First-principles data

Formula; Space group; System; Method; Remark; Static εr
LaCuOTe; P4/nmm; on the lattice of AcCuOTe; PBEsol; doubtful; 26